Simulation summary

At the optB88-vdW level, VNbO4 (space group I-4m2) shows a computed bandgap energy of 0.00 eV. At the GGA-PBE level, ordered Sn$_{0.375}$Ge$_{0.0625}$Si$_{0.5625}$ (space group R3m) (uniaxial ε_[11$\bar{2}$0] = -1.5%, ε$_⊥$ = 0) shows a computed bandgap energy of 0.00 eV. According to HSE06@PBE, tridymite-type AlPO$_4$ (space group P6$_3$mc) (biaxially strained by +1.2% in the (0001) plane) has a computed bandgap energy of 7.03 eV. Measurements on unstrained AlPO4 (phase not stated) find an optical gap of 8.1 eV. According to PW91, HfGeO$_4$ (space group P$\bar{4}$2$_1$m) (biaxially strained by -1.2% in the (001) plane) has a computed bandgap energy of 2.57 eV. According to HSE, Sc$_2$Ge$_2$Te$_5$ (space group P$\bar{3}$m1) (ε$_{biax}$ = +2.4% in the (0001) plane, all other strains zero) has a computed bandgap energy of 1.13 eV. At the PBE0 level, tetragonal PbTiO$_3$ (space group P4mm) shows a computed bandgap energy of 3.94 eV. At the mBJ level, HgZn$_5$Se$_6$ (space group Pm) (biaxially strained by +2% in the (001) plane) shows a computed bandgap energy of 1.89 eV. According to GGA-PBEsol, VMoO$_5$ (space group I4mm) has a computed bandgap energy of 0.00 eV. In experiments on VMoO5 (P4/n), the optical gap is 0.9 eV (direct allowed plot, lower of two edges, photoacoustic spectroscopy).